Computed values

formula; symmetry; case; theory; remark; result
α-cristobalite SiO₂(101) surface with 4.9 single silanol groups/nm²; -; "reaction Al-O-H* + Zr(NMe2)4 → Al-O-Zr(NMe2)3* + HNMe2 (next cycle's ligand exchange; following O-H* + AlMe3 → O-AlMe2* + CH4 and then O-AlMe2* + H2O → O-AlMe(OH)* + CH4 and then O-AlMe(OH)* + H2O → O-Al(OH)2* + CH4; the grafted Al is bonded to one O and one OH of the surface), simulation cell of area 1.63 nm²"; r2SCAN+rVV10; "not checked against measurements; other bonds change too; the starting surface has a lower form"; "reaction energy from separated reactants to separated products -1.18 eV; energy change on going from infinitely separated reactants to surface-bound products, before any desorb -3.01 eV; energy required to desorb the gaseous product 1.83 eV"
reaction Si2H6* → 2 SiH3* on Ni-terminated δ-Ni2Si(100) (axes b < a < c) precovered with 5.7 Cl per nm²; -; A = 1.05 nm²; harmonic transition-state theory on RPBE//rev-vdW-DF2; a lower path, on which other bonds change too, may exist; "log10(k_rev/s⁻¹) at 300 °C, per site at unit coverages -6.3; log10 of the probability of reaction per impinging gas molecule at 300 °C, provided the layer does not block it -13.4"
diffusion of boron along the Σ3 (111)[11̄0] symmetrical tilt grain boundary in face-centered cubic iridium; -; -; DFT (r2SCAN); this method missed its lab check; ΔE for moving the solute from its most stable bulk Ir site to the segregation site (negative = downhill) 0.03 eV
GaAs; -; Sn at the Ga position next to S at the As position, charge 0, C3v symmetry, local vibrational mode: the only one, 2-fold degenerate; DFT (r2SCAN); the structure may be metastable in r2SCAN; harmonic isotope shift for ³²S → ³⁴S at the S atom of the defect -6.6 1/cm
rutile GeO2; P42/mnm; N on O's site next to interstitial H, charge 0, Cs symmetry; HSE06 at r2SCAN's lattice; -; "H···O distance from the defect H atom to the nearest acceptor it points toward 1.979 Å; bond length r(N–H) in the defect centre 1.018 Å"
a shorted capacitor of polar (Pca21) Hf0.5Zr0.5O2 (111) between Pt(111) electrodes; -; 6 cation planes thick, ordered alloy, fcc Pt strained to fit the film, abrupt single-domain model, polarization counted from cubic fluorite, with Ta in place of all the outermost cations and 1/2 O added for each outermost cation at its top interface, at the top electrode; PBEsol on r2SCAN+rVV10 geometries; "the same calculation in r2SCAN+rVV10 missed its lab check; an electrode reconstructed; includes any change in the interface's bonding"; electron barrier change ΔΦn upon polarization switching (away from the electrode minus toward it) -0.19 eV
(C, O)-codoped wurtzite Al₀.₆₇Sc₀.₃₃N (2.08% and 2.08% of anion sites, respectively); -; stress-free, single Al₃₂Sc₁₆CN₄₆O special quasirandom structure, collective polarization reversal through the hexagonal-BN-like intermediate; r2SCAN+rVV10; "this method missed its lab check; real films switch at far lower fields"; "intrinsic Ec from the steepest slope of the path (forward) 12.5 MV/cm; backward intrinsic coercive field (maximum-slope estimate from the switching path) 11.0 MV/cm"
an O vacancy near the interface of amorphous Al2O3 on bixbyite In2O3(001); -; 0.0 Å into the amorphous Al2O3 from interface 2; hybrid DFT (HSE06); "one site in one model; shallow levels aren't counted; includes a wider rearrangement of the stack; a lower structure may be missing"; lowest-energy charge state throughout the gap of In₂O₃ (bixbyite) 2 e
freestanding (110)-oriented rutile GeO₂ (P42/mnm) film 6 cation layers thick; -; (2×1) slab cell, clean, 2 Sc-for-Ge substitution and 1 V_O per 36 Å² surface unit cell, dopants in the surface cation plane; one-shot HSE06 on r2SCAN+rVV10 orbitals and geometries; the same calculation in r2SCAN+rVV10 missed its lab check; segregation energy relative to the film centre, negative if favourable -1.283 eV per Sc
breaking of the germanium-germanium bond in Ge(GeH₃)(OH)₂-GeH₃ (a molecular model of germanium) by the OH⁻ ion in water; -; plus 2 explicit H2O, etchant conc. 1 M, proceeding associatively; PBE0-D3(BJ)/SMD//B3LYP-D4; "this method missed its lab check; the change with temperature is unreliable; ωB97M-V's barriers for Ge and SiGe are far above those from measured etch rates"; base-10 logarithm of the per-bond Eyring rate in s⁻¹ at 80 °C and an etchant concentration of 1 mol L⁻¹ 3.0
CH₃OH* → CH₃O* + H* on acac-precovered Rh(111) (1.3 acac/nm²); -; 1.57 nm² cell, acac: acetylacetonate; harmonic transition-state theory on RPBE//rev-vdW-DF2; -; "base-10 logarithm of the forward reaction rate constant in s⁻¹ at 200 °C 4.9; base-10 logarithm of the forward reaction rate constant in s⁻¹ at 300 °C 6.3; base-10 logarithm of the forward reaction rate constant in s⁻¹ at 400 °C 7.4; log10(k_rev/s⁻¹) at 300 °C, per site at unit coverages 7.7"
PbZr₀.₅Ti₀.₅O₃(001) thin-film capacitor (polar tetragonal P4mm phase) with O-terminated IrO₂(101) electrodes at zero bias (short circuit); -; 11 cation planes thick, ending in PbO, ordered alloy, rutile IrO2 strained to fit the film, single domain; r2SCAN+rVV10; "not checked against measurements; the electrode is strained by up to 5.9%; an interface reacted"; out-of-plane electric field in the film (negative when opposite to the polarization) -2.2 MV/cm
Y substituting for Ta in amorphous Ta₃₉Al₁₄N₄₇; -; mean value over the sites sampled; PBEsol on r2SCAN geometries; "not checked against measurements; a learned potential made the glass"; formation energy of the substitutional atom, bulk Y and Ta references -0.41 eV
one Se atom on a suspended h-BN monolayer with an SW defect; -; the relaxed defect's faces differ, one named the top side; r2SCAN+rVV10; "r2SCAN+rVV10 missed the one such barrier measured; bonds of the sheet break open; new bonds form within the sheet; a lower site may be missing; the atom heals the defect; the atom probably desorbs more easily than it passes"; "barrier to pass through the sheet from where it lands, from above 3.35 eV; penetration barrier from the landing site, approaching from below 3.35 eV"
adsorbed H₂ on RhAl(110) (mixed Al/Rh termination, CH₃ precoverage 8.9 nm⁻²); -; A = 1.01 nm²; rev-vdW-DF2; -; "q_Bader(ads) 0.00 e; adsorption-induced work function shift Δφ 0.00 eV; upper end of the adsorbate's harmonic vibrational spectrum 4276 1/cm"
Si substituting for Hf at the (011) twin boundary in monoclinic HfO2; -; charge 0, one solute atom per 1.13 nm²; DFT (PBEsol); "not checked against measurements; the cut leaves faces that lie above the crystal's plain ones"; change in ideal work of separation per segregant atom, Rice-Wang thermodynamic model, segregant at its most favourable site on either fracture surface (negative if embrittling) -0.46 eV